DFT results

silver (100) [C2/m], 8.8 Å thick by PBEsol (remark: doubtful: it includes the strain energy of another functional's geometry) => surface energy 1.16 J/m²; vs experiment: Ag (Fm-3m): mean surface energy = 1.14 J/m²